Calculated properties

transition-state theory on ωB97M-V//r²SCAN+rVV10 predicts that the reaction [C6H5N]H* + HfCl4 → [C6H5N]HfCl3* + HCl at a full inhibitor layer of aniline (bound by aniline → C6H6N* + H*; 1.4 per nm²) on amorphous SiO2 dried to 1.4 free OH per nm², with strained Si atoms exposed (at a gas pressure of 10 Pa, in a 1.45 nm² simulation cell) (remark: not checked against measurements; from a constrained structure, not a true saddle; one patch of a glass that a learned potential made; the slab has a lower form; with estimated vibrations) has a log10 of the rate constant of the reaction from the adsorbed state in s⁻¹ (250 °C) of -4.1.